Simulation summary

1. TaNbFe (space group I4mm, #107): r²SCAN volume 16 Å³ per atom
2. Pd4AgAl5 (space group P4/mmm): r²SCAN volume 15 Å³ per atom
3. CeCuPH (space group P-3m1, #164): r²SCAN volume 15 Å³ per atom
4. Ti<sub>3</sub>Fe (space group Cmcm, #63): r²SCAN volume 16 Å³ per atom
5. KAlGe<sub>3</sub>O<sub>8</sub> (space group Cm, #8): r²SCAN volume 10 Å³ per atom
6. RbTlSiSe3 (space group C2/m): r²SCAN+rVV10 volume 31 Å³ per atom
7. La<sub>2</sub>Pd<sub>4</sub>CuZn<sub>3</sub> (space group P-4m2, #115): r²SCAN volume 19 Å³ per atom
8. Sr<sub>3</sub>Au<sub>5</sub> (space group Cmcm, #63): r²SCAN volume 26 Å³ per atom
9. Ag3Au3Al2 (space group Pmmm): r²SCAN volume 17 Å³ per atom
10. KCoMoCl<sub>6</sub> (space group C2, #5): r²SCAN+U+rVV10 volume 27 Å³ per atom
11. Pd8PtAs2 (space group C2/m): r²SCAN volume 15 Å³ per atom
12. LaNiRhSbP (space group P4/nmm): r²SCAN volume 19 Å³ per atom
13. ZnCrO(PO4) (space group C2/c): r²SCAN+U volume 11 Å³ per atom
14. AgW<sub>3</sub>O<sub>9</sub>F (space group Cc, #9): r²SCAN volume 13 Å³ per atom
15. Ba<sub>2</sub>Cu<sub>6</sub>P<sub>5</sub> (space group I4/mmm, #139): r²SCAN volume 18 Å³ per atom
16. Mg<sub>3</sub>In<sub>2</sub>I<sub>8</sub> (space group C2/m, #12): r²SCAN+rVV10 volume 39 Å³ per atom
17. Ba<sub>4</sub>CeS<sub>6</sub> (space group R-3c, #167): r²SCAN+rVV10 volume 30 Å³ per atom
18. SrYAu<sub>2</sub>Ga<sub>2</sub> (space group P-3m1, #164): r²SCAN volume 23 Å³ per atom
19. Ti<sub>3</sub>WNi<sub>2</sub> (space group P4/mmm, #123): r²SCAN volume 14 Å³ per atom
20. CaPuBr<sub>6</sub> (space group R-3, #148): r²SCAN+U volume 34 Å³ per atom
21. SrGdCuTeSe<sub>2</sub> (space group Cmcm, #63): r²SCAN+rVV10 volume 27 Å³ per atom
22. Y<sub>2</sub>Sc<sub>3</sub>Si<sub>4</sub> (space group P2<sub>1</sub>/c, #14): r²SCAN volume 20 Å³ per atom
23. Ho<sub>2</sub>Mn<sub>12</sub>P<sub>7</sub> (space group P-6, #174): r²SCAN volume 14 Å³ per atom
24. MgCoZn<sub>12</sub> (space group C2/m, #12): r²SCAN volume 14 Å³ per atom